{"formula": "ZnBeSi2N4", "sg": "P21, No. 4", "xc": "r²SCAN with the gap of HSE06, with independent particles", "film extinction coefficient at 193 nm": 0.07, "thin-film refractive index (n) at λ = 193 nm": 2.63}
{"formula": "K3EuV2O8(100) surface", "sg": "P21/m, No. 11", "xc": "DFT-r2SCAN", "remark": "may be polar", "surface energy per unit area [J m⁻²]": 0.61}
{"formula": "PbPdF4", "sg": "I4/mcm", "xc": "PBE0", "net magnetization [μ_B/atom]": 0.00}
{"formula": "Zr4NiGe", "sg": "I422, No. 97", "xc": "phonons alone in r²SCAN, at 300 K", "r2SCAN electron mean free path at 300 K, including any spin-orbit correction [nm]": 1.9, "resistivity due to electron-phonon scattering at 300 K [micro-ohm cm]": 92.64}